First-principles data

formula	symmetry	functional	lowest zone-centre optic mode frequency (negative when imaginary) [1/cm]
Al4NAs2Sb	R3m	MACE-MPA-0 (machine-learned potential)	50.87